DFT results

- Z phase (CrNbN): r2SCAN formation energy -0.82 eV per atom
- tetragonal Cs₂K₅SbTe₂ (I4/mmm): G0W0@r2SCAN calculated excess of the least direct gap over the band gap by G0W0, before the exciton 0.00 eV
- rhombohedral In₂TeS₂ (R-3m): r2SCAN bulk modulus 27 GPa
- orthorhombic Ta₅Si₄ (Pnma), non-spin-polarized: r2SCAN density 12.08 g/cm³, cohesive energy 7.01 eV/atom, states at Fermi level 0.486 per eV per atom
- BaTb2O4 (P21/m): r2SCAN volume 15.8 Å³ per atom
- monoclinic Cs₇In₈Sb₈As₃Te (P2₁): r2SCAN+rVV10 shear modulus 13 GPa, Young's modulus 32 GPa
- Re5RuN2 (P2/m): r2SCAN (remark: with spin-orbit coupling) energy above competing phases 42 meV/atom
- V3Si2O8 (P21/c): HSE06 volume 10.9 Å³ per atom
- triclinic Mg₄Ti₇O₁₃(BO₃) (P1): r2SCAN+U (remark: the magnetic order is undecided) magnetic moment 0.11 μB per atom
- orthorhombic Ba₅Ge₅N₂ (Imm2): r2SCAN+rVV10 magnetic moment 0.00 μB per atom
- V7Te10 (C2/m): r2SCAN+rVV10 density 6.56 g/cm³, energy above competing phases 22 meV/atom, cohesive energy 4.07 eV/atom, states at Fermi level 0.45 per eV per atom
- cubic ZrRu₆AlC₂(1 0 0) (Fm-3m): r2SCAN adsorption energy of whole N2 in r2SCAN -1.67 eV
- Ra2PO2N2H (Pnma), (001) surface: r2SCAN+rVV10 semilocal ionisation energy 2.78 eV, semilocal electron affinity -0.86 eV
- triclinic Ca₄Ni₁₁FeO₁₆ (P1): r2SCAN+U volume 10.2 Å³ per atom
- monoclinic Sr₅LaAlHf₃Ge₂O₁₈ (Cm): HSE06 calculated band gap 6.41 eV
- NaGdO2 (I41/amd): r2SCAN largest atomic moment 6.86 μB, magnetisation 0.00 T, lead of parallel spins over the best other order -6 meV per magnetic atom